Calculated properties

rev-vdW-DF2 gives Nb(CH$_{3}$)Cl$_{2}$_ads → Nb(CH$_{3}$)Cl_ads + Cl_ads on silicon-terminated NbSi$_{2}$(10$\bar{1}$2) a Nb-Cl bond length in the transition state (breaking bond) of 3.41 Å, a magnitude of the imaginary frequency at the transition state in the rigid-slab approximation of 97 cm-1, a q$_{Bader}$(ads) at the TS of -0.31 e and a zero-point energy correction to the forward activation energy of -0.02 eV.